Simulation summary

An In atom (bonded to 6 O; to 5 O without the defect; 3.03 Å from the defect) at interstitial H (charge +1; as a hydroxyl; nearest metals Ga at 2.5 Å, In at 2.8 Å, In at 2.9 Å, In at 3.0 Å and In at 3.0 Å) in low-density amorphous structure of InGaZnO$_{4}$ at 4.75 grams per cubic centimetre was studied in r2SCAN (remark: not checked against measurements; a learned potential made the glass; includes a lasting rearrangement of the glass; without the cell's charged background, about 0.2 eV higher per unit of positive charge; with the core hole its sign may differ), where its initial-state In 1s core-level shift (CLS) from the mean In binding energy in the defect-free film equals -0.19 eV and its initial-state chemical shift of the In 1s XPS binding energy from the same atom's defect-free value equals -0.20 eV.